Computed values

formula, symmetry, case, method, result
ZrNb3C3, R3m, "Hf atom occupying a Zr lattice site (Hf_Zr), 1 of 4 replaced", rMS-RPBEl, density of states within about 0.4 eV of the Fermi level 0.541 states/eV per atom
NiTa2O6, P42/mnm, "Cd substituting for Ni, 1 in 4", r2SCAN, substitution energy 0.04 eV
Pt3B2, R-3c, -, PET-OMAD-S (machine-learned potential), bulk modulus 256 GPa
ordered InGa0.5Al0.5O3, R-3, -, PBEsol, energy of formation -2.03 eV per atom